Q: What does PBEsol + Landauer transport give for Si solute at the bcc Mo Σ13 (510)[001] STGB (interstitial dopant, areal concentration 3.95×10¹⁸ m⁻²) (remark: the same calculation in r2SCAN missed its lab check on pure metals' clean boundaries; may not be converged)?
A: The excess specific resistance relative to the clean boundary is 0.285 fΩ m², the Sharvin-corrected specific resistance is 0.844 fΩ m², the mean electron reflection probability is 51.8 % and the area-normalised Landauer conductance, G/A is 0.6133 ×10¹⁵ S/m².

Task: estimate the r2SCAN + Landauer transport result for Mn substituting for Si at the (011) twin boundary in C54 TiSi2 (3.53 solute atoms per nm², with a the shortest axis and c the longest) (remark: this method missed its lab check on pure metals' clean boundaries; what a magnetic solute adds depends strongly on the functional; the functionals differ on the solute's moment; may not be converged).
Answer: excess specific resistance relative to the clean boundary 0.89 fΩ m², Sharvin-corrected specific resistance 1.72 fΩ m², mean electron reflection probability 51.2 % and area-normalised Landauer conductance, G/A 0.2984 ×10¹⁵ S/m²

Task: estimate the PBEsol + Landauer transport result for P at the (10-13)[1-210] symmetric tilt grain boundary in hcp Ru (substituting for Ru, 1.5 solute atoms per nm²) (remark: the same calculation in r2SCAN missed its lab check on pure metals' clean boundaries; may not be converged).
Answer: excess specific resistance relative to the clean boundary 0.087 fΩ m², Sharvin-corrected specific resistance 0.407 fΩ m², mean electron reflection probability 41.6 % and area-normalised Landauer conductance, G/A 1.023 ×10¹⁵ S/m²

Task: estimate the LAK + Landauer transport result for Cl substituting for Ru at the Σ9 (221)[1-10] symmetric tilt grain boundary in CsCl-type RuAl (1.25 solute atoms per nm²) (remark: the same calculation in r2SCAN missed its lab check on pure metals' clean boundaries; may not be converged).
Answer: excess specific resistance relative to the clean boundary 0.349 fΩ m², Sharvin-corrected specific resistance 1.25 fΩ m², mean electron reflection probability 63.2 % and area-normalised Landauer conductance, G/A 0.5059 ×10¹⁵ S/m²